Simulation summary

* cassiterite (tin dioxide), (001) slab, 8.0 Å film: DFT (PBEsol) ionization potential 6.5 eV [observed: SnO2 (P42/mnm): ionisation energy 8.6 eV]
* ThTiB4 [Cmmm], La substituting for Th, 1 in 4: r2SCAN meta-GGA density of states within about 0.4 eV of the Fermi level 0.345 states/eV per atom
* SiSn [R3m]: DFT (PBEsol) calculated widest gap near the Fermi level 0.345 eV, calculated gap between filled and empty levels 0.345 eV
* PtTiZr2Si4 [Pm, monoclinic], As dopant on a Si site (As_Si) (site 2 of 4), under -2% of biaxial strain in the (001) plane (on the ordered crystal's own axes), 12.5% As: DFT (PBEsol) (remark: doubtful: the average over energy may be far from the value at the Fermi level itself, and can even change the other way) density of states within about 0.4 eV of the Fermi level 0.538 states/eV per atom
* hafnium oxide(100) [P42/nmc, tetragonal], 10.8 Å film: DFT (PBEsol) ionization potential 6.0 eV
* wolframite indium tantalate(010) [P2/c, monoclinic], 11.6 Å film: optB86b-vdW (remark: doubtful: it includes the strain energy of another functional's geometry) surface energy 1.0 J/m2
* octalithium stannate [R-3, rhombohedral], Pb dopant on a Li site (Pb_Li) (3-fold site), 6.25% Pb: revTPSS net spin moment of the cell 1 μB, largest spin moment on one atom 0.276 μB
* SnGe2CSi8 [C2, monoclinic]: DFT (PBE) (remark: doubtful: it includes the strain energy of another functional's geometry) energy of mixing from SnGeSi4 and GeCSi4 in the C2221 structure 88.90 meV/atom
* Al6NiRu [P-6m2, hexagonal]: DFT-LDA formation energy -0.4 eV/atom
* Mo4S5Se3 [P3m1, trigonal], neutral Se on the S site (Se_S) (site 5 of 5), 36-atom cell, from the pure elements: PET-OMAD-S+D3(BJ) (machine-learned potential) formation energy 0.6 eV
* Sn2Pb6Se3Te5 [Amm2, orthorhombic]: DFT (PBEsol) volume 31 Å³/atom
* wolframite-type scandium tantalate(010), 17.0 Å film: DFT (PBEsol) ionization potential 7.0 eV
* collapsed tetragonal Ca122: DFT (PBEsol) density of states within about 0.2 eV of the Fermi level 0.509 states/eV per atom
* Nb2CN(11-20) [R-3m, rhombohedral], 9.5 Å film: PET-OMAD-S (machine-learned potential) surface energy 2.8 J/m2
* Zn2SrSb2 [P-3m1, trigonal]: r2SCAN meta-GGA (remark: doubtful) density of states within about 0.2 eV of the Fermi level 0.018 states/eV per atom
* CdSb [Pbca], (010) surface, 8.4 Å film: DFT (PBE) mean distance to the nearest neighbour 2.823 Å, distance between the film's outermost nuclei 6.050 Å, shortest distance between two atoms 2.802 Å
* AlGaPSb [Cm, monoclinic], neutral Al on the Ga site (Al_Ga), under -1.5% of biaxial strain in the (10-10) plane (on the ordered crystal's own axes), 36-atom cell: HSE06@PBE calculated widest gap near the Fermi level 0.825 eV, calculated gap between filled and empty levels 0.825 eV
* Al3Ga2InP6 [Cm, monoclinic]: DFT (PBE) calculated band gap 1.6 eV
* CoCuAl2 [Pmn21], (100) surface, 8.3 Å film: DFT (PBEsol) work function 4.7 eV
* ZnHgSeTe [P3m1, trigonal]: PET-OMAD-S (machine-learned potential) lowest optical phonon at the zone centre (negative if imaginary) 27.45 cm⁻¹
* MoSi2, (100) film, about 8 Å thick: DFT (PBEsol) work function 4.9 eV
* Na3MnCAsO7 [P21/m]: DFT (PBEsol) (remark: doubtful) hole mass (harmonic mean over directions) 1.913 m_e
* Rh2O3 [R-3c], (0001) surface, 4.7 Å film: revPBE calculated band gap 0.0 eV [observed: bulk Rh2O3 (corundum, R-3c): optical gap 1.22 eV (298 K, indirect, reflectance)]
* NiW2Fe2 [Cmmm, orthorhombic]: PET-OMat-S (machine-learned potential) volume 13 Å³/atom